Simulation summary

At the r²SCAN+rVV10 level, K2B2Se7 (C2/c, #15) shows an electron occupation of the 3p subshell per potassium atom of 6.0, a normalized first moment of the occupied K 3p projected density of states about the VBM of -13.37 eV, an electron occupation of the 2p subshell per boron atom of 2.4, an electron occupation of the 4p subshell per selenium atom of 4.3 and a normalized first moment of the occupied Se 4p projected density of states about the VBM of -2.59 eV. According to r²SCAN+rVV10, C2H4CdN8O2 (P-1, #2) has an electron occupation of the 4d subshell per cadmium atom of 10, a normalized first moment of the occupied Cd 4d projected density of states about the VBM of -6.47 eV, an electron occupation of the 2p subshell per carbon atom of 2.3, a normalized first moment of the occupied C 2p projected density of states about the VBM of -6.01 eV, an electron occupation of the 2p subshell per oxygen atom of 5.1 and a normalized first moment of the occupied O 2p projected density of states about the VBM of -4.23 eV. According to r²SCAN, Y2Sc (Cm) has an electron occupation of the 4d subshell per yttrium atom of 2.1, a centroid of the occupied Y 4d PDOS (E_F = 0) of -1.03 eV, an electron occupation of the 3d subshell per scandium atom of 1.7 and a centroid of the occupied Sc 3d PDOS (E_F = 0) of -0.84 eV. According to r²SCAN, Hf4W2Al3C3 (C2/c) has an electron occupation of the 2p subshell per carbon atom of 3.2 and a centroid of the occupied C 2p PDOS (E_F = 0) of -4.65 eV. According to r²SCAN+rVV10, ilmenite-type TiSnO3 has an electron occupation of the 3d subshell per titanium atom of 1.9, a normalized first moment of the occupied Ti 3d projected density of states about the VBM of -5.09 eV, an electron occupation of the 5s subshell per tin atom of 1.5, a normalized first moment of the occupied Sn 5s projected density of states about the VBM of -4.93 eV, an electron occupation of the 5p subshell per tin atom of 1.1 and a normalized first moment of the occupied Sn 5p projected density of states about the VBM of -3.97 eV. At the r²SCAN level, Ag4InSb (F-43m, #216) shows an electron occupation of the 5s subshell per antimony atom of 1.8, a centroid of the occupied Sb 5s PDOS (E_F = 0) of -8.95 eV, an electron occupation of the 5p subshell per antimony atom of 3.4 and a centroid of the occupied Sb 5p PDOS (E_F = 0) of -3.13 eV. At the r²SCAN level, Zn4Be3Si3O12S (P-43n) shows an electron occupation of the 3p subshell per sulfur atom of 5.2 and a normalized first moment of the occupied S 3p projected density of states about the VBM of -1.38 eV. At the r²SCAN level, Hf3IrCu2Al3 (P-62m) shows an electron occupation of the 3p subshell per aluminum atom of 2.5 and a centroid of the occupied Al 3p PDOS (E_F = 0) of -3.18 eV.